{"formula": "BaAu4Ga", "sg": "C2/m, no. 12", "xc": "DFT (r2SCAN)", "nearest neighbours (Au–Ga) [Å]": 2.51, "nearest neighbours (Ba–Au) [Å]": 3.29}